Simulation summary

Crystal & Space group & Case & Functional & Result & measured \\
\hline
antifluorite Na$_2$Te & - & neutral Na antisite on the Te site (Na$_{\mathrm{Te}}$), 24 atoms/cell & PBEsol & mean outward NN displacement Δr around the defect 0.159 angstrom; maximum displacement of a host atom from its unrelaxed position 0.159 angstrom & - \\
orthorhombic tridymite (SiO2) & C2221 & (110) surface, 4.4 Å film & PBE+D3 & conduction band minimum below the vacuum level 2.79 eV & SiO2 (amorphous): electron affinity = 0.9 eV (298 K) \\
Ge$_2$SiN$_4$ & P2$_1$/m & - & MACE-MPA-0 (machine-learned potential) & formation energy from the elements -0.46 eV/atom & - \\
InGaAlP$_3$ (indium gallium aluminum phosphide) & P3m1 & neutral Ga antisite on the P site (Ga$_{\mathrm{P}}$) (next to 1 Al and 3 Ga), 24-atom supercell, referenced to the pure elements & PET-OMat-S (machine-learned potential) & defect formation energy 2.41 eV & - \\
HfGeZr$_2$S$_8$ & P-42m & neutral S monovacancy (V$_{\mathrm{S}}$) (4-fold site), 24-atom supercell, referenced to the pure elements & PBE & defect formation energy 0.96 eV & - \\
MgGaN (magnesium gallium nitride) & P4/nmm & (100)-oriented surface, slab thickness = 4.8 Å & PET-OMat-S (machine-learned potential) & E$_{surf}$ 1.24 J/m² & - \\
Li-Ag-In-Bi compound Li$_4$Ag$_2$InBi & R3m & (11-20)-oriented surface, slab thickness = 4.6 Å & RPBE & average DOS within approximately ±0.2 eV of the Fermi level 0.289 states/eV per atom & - \\
InBN2 & P-4m2 & - & HSE06@PBE & theoretical VBM–CBM gap 1.94 eV & - \\
Mg$_2$In$_3$GaO$_8$ (magnesium indium gallium oxide) & R-3m & - & PBE & formation energy from the elements -1.93 eV/atom & - \\
tetrataenite (FeNi) & - & (110)-oriented surface, slab thickness = 3.5 Å & PBEsol & electron work function 4.74 eV & - \\
Mo$_2$W$_2$Se$_3$Te$_5$ & Pm & - & r2SCAN+D3(BJ) & average DOS within approximately ±0.4 eV of the Fermi level 0.245 states/eV per atom & - \\
TiTaAlC (titanium tantalum aluminum carbide) & P6$_3$mc & (11-20)-oriented surface, slab thickness = 7.7 Å & PBE & theoretical VBM–CBM gap 0.00 eV & - \\